DFT results

We ran the study of a magnetic slab (r2SCAN) on Heusler Co2MnSb and found that its surface enhancement of the magnetic moment of the most magnetic element is 0.18 μ_B.

We ran the study of a magnetic slab (r2SCAN) on tetragonal Co4HfMn2Sb4Ta [#82] and found that its surface enhancement of the magnetic moment of the most magnetic element is 0.10 μ_B.

We ran the study of a magnetic slab (r2SCAN) on tetragonal CuMnSe2 [#122] and found that its surface enhancement of the magnetic moment of the most magnetic element is -0.14 μ_B.

When monoclinic Co8Mn4NbSb8Ta3 [#5] is calculated with the study of a magnetic slab (r2SCAN), the surface enhancement of the magnetic moment of the most magnetic element is -0.03 μ_B.

We ran the study of a magnetic slab (r2SCAN) on monoclinic AgLi2Mn2SiTe6 [#5] and found that its surface enhancement of the magnetic moment of the most magnetic element is 0.03 μ_B.